| Compound | Symmetry | Functional | Mean distance from Ti to its 3 nearest neighbours [Å] |
|---|---|---|---|
| Hf2TiN2 | P2/m | GGA-PBEsol | 2.127 |